r2SCAN run on zinc blende CdTe (F-43m, No. 216), nearest-neighbor In_Cd–P_Te pair finished: binding energy (positive if they attract) (In_Cd(+1) + P_Te(-1) → In_Cd–P_Te(0)) = 0.55 eV
r2SCAN with HSE06 band edges run on Al2Ca2O5 (Fmmm, No. 69), V_Ca, at the defect's most favorable μ limit (remark: further charges may be stable) finished: formation energy with Fermi level at valence band top (charge +2) = 4.88 eV, formation energy with Fermi level at valence band top (charge -1) = 4.47 eV, formation energy with Fermi level at valence band top (charge -2) = 5.87 eV
r2SCAN+rVV10 with HSE06 band edges run on ScSbSe3 (P21/m, No. 11), Ni_Sc (remark: further charges may be stable) finished: transition level above valence band (-1/-3) = 0.78 eV, transition level below conduction band (-1/-3) = 0.35 eV
r2SCAN run on HfPdF6 (R-3, No. 148), (10-11)-oriented surface, terminated by half a plane of Pd, with F beneath finished: surface energy = 0.49 J/m²
HSE06 run on Sr3GeO5 (P4/ncc, No. 130), V_O, Wyckoff position 4c at (0.25, 0.25, 0.21) (remark: further charges may be stable) finished: transition level above valence band (+2/+1) = 2.89 eV, transition level below conduction band (+2/+1) = 1.73 eV, transition level above valence band (+1/0) = 4.01 eV, transition level below conduction band (+1/0) = 0.62 eV
r2SCAN with HSE06 band edges run on β-MgSO4, Li_i, at the defect's most favorable μ limit (remark: further charges may be stable) finished: formation energy with Fermi level at valence band top (charge +1) = -2.96 eV
r2SCAN with HSE06 band edges run on Al2GeO4F2 (Pnma), F vacancy (remark: further charges may be stable) finished: emission width at 300 K (hole capture at charge 0) = 0.91 eV
HSE06 run on K2ReOCl5 (Pnma), (100) surface, ending in half a plane of Cl over Cl, from the bulk band edges finished: electron affinity = 4.12 eV
r2SCAN+rVV10 run on Ba2SiS4 (Pnma, No. 62), (010)-oriented surface, terminated by half a plane of S, with Ba2SiS2 beneath, from the bulk band edges finished: ionization energy = 5.90 eV
r2SCAN+rVV10 with HSE06 band edges run on WSeS (P-6m2, No. 187), S_i, at the defect's most favorable μ limit (remark: further charges may be stable) finished: formation energy with Fermi level at valence band top (charge 0) = 3.69 eV, formation energy with Fermi level at valence band top (charge -1) = 5.44 eV, formation energy with Fermi level at valence band top (charge -2) = 6.56 eV
r2SCAN+rVV10 run on As2SeS2 (P21/c), (110) surface, ending in As over Se finished: tensile surface stress averaged over directions = 0.1 N/m
PBE0 run on baddeleyite-type HfO2, Ta_Hf finished: transition level above valence band (+1/0) = 4.95 eV, transition level above valence band (0/-1) = 5.58 eV